When MgZn5O6 in P3m1 (+2% uniaxial strain along [1-100]) is calculated with PBEsol (remark: doubtful), the σ (uniaxial, tension positive) is 2.426 GPa.
We ran PBE+D3(BJ) on trigonal TiSn2S3Se3 in P3m1 (-2.4% axial strain along [1-100] at fixed cross-section) and found that its σ (uniaxial, tension positive) is -3.008 GPa.
When hexagonal WO3 in P6/mmm (+3% axial strain along [1-100] at fixed cross-section) is calculated with PBEsol, the σ (uniaxial, tension positive) is 10.96 GPa.
When rhombohedral ordered Ge1.5Si1.5N4 in R3 ([0001] axis strained uniaxially by -2.4%) is calculated with PBEsol, the σ (uniaxial, tension positive) is -10.45 GPa.
We ran LDA on orthorhombic GeSc2SeTe3 in Imm2 ([010] axis strained uniaxially by -3%) and found that its σ (uniaxial, tension positive) is -5.577 GPa.
When WMoO6 in Pmm2 (+3% uniaxial strain along [100], other dimensions held) is calculated with PBE, the σ (uniaxial, tension positive) is 12.19 GPa.
We ran PBEsol on rhombohedral LaYAl2O6 in R32 ([11-20] axis strained uniaxially by +1.2%) and found that its σ (uniaxial, tension positive) is 3.795 GPa.
When Ag5Zn8 in I-43m (+3% uniaxial strain along [111], other dimensions held) is calculated with PBEsol, the σ (uniaxial, tension positive) is 4.047 GPa.